β-MoCl3 | rev-vdW-DF2 (remark: open d shells are described poorly without a U) | minimum Cl-Cl distance 3.216 Å | minimum Cl-Mo distance 2.360 Å | minimum Mo-Mo distance 2.646 Å